Simulation summary

a-SiO<sub>2</sub> with a surface OH coverage of 4.1 per nm², reaction [C4H10O3P]* + Ru(tmm)(CO)3 → [C4H10O3P]Ru(tmm)(CO)2* + CO (Ru(tmm)(CO)3 = tricarbonyl(trimethylenemethane)ruthenium) at a full inhibitor layer of butylphosphonic acid (bound by BuPO3H2 + OH* → PC4H10O3* + H2O; 3.4 per nm²), A = 1.45 nm² per cell; optB88-vdW//r2SCAN+rVV10 (remark: not checked against measurements; one patch of a glass that a learned potential made; the slab has a lower form); ΔE<sub>rxn</sub> (separated reactants → adsorbed products): 0.28 eV; reaction energy including product desorption, relative to the separated reactants: 0.65 eV